Calculated properties

Rh6CaSe8 in R-3, No. 148; DFT (r2SCAN); Ca 3d partial density of states at the Fermi level per eV per Ca atom 0.12; Rh 4d partial density of states at the Fermi level per eV per Rh atom 0.81; Se 4p partial density of states at the Fermi level per eV per Se atom 0.37
In7ZnMg4 in P-3m1, No. 164; DFT (r2SCAN); Zn 3d partial density of states at the Fermi level per eV per Zn atom 0.009; In 5s partial density of states at the Fermi level per eV per In atom 0.11; In 5p partial density of states at the Fermi level per eV per In atom 0.34